RbScSnO4 (Pm) / DFT-HSE06 / formation energy per atom: -2.4 eV atom⁻¹